[LAK on r2SCAN geometries] a-InGaZnO4 cooled at a rate of 3 × 10¹² K/s, In atom (bonded to 6 O; 2.52 Å from the defect) at an O vacancy holding one H (charge -1; as H on metal; the missing O was bonded to 2 Ga and 1 Zn; nearest metals Ga at 1.6 Å, Zn at 1.7 Å, Ga at 2.1 Å, Ga at 3.1 Å and Zn at 3.5 Å) (remark: such values missed their lab check, which had only other elements; a learned potential made the glass; it may ionize in a larger cell; metals trap two of the electrons, and in HSE06 such forms are almost never as stable as charge +1): C_Q (e²qQ/h) of ¹¹⁵In = 257 MHz